At the MACE-MPA-0 (machine-learned potential) level, cubic Laves phase NaPt<sub>2</sub> (at a pressure of 2.5 GPa) shows a K<sub>0</sub> of 136 GPa.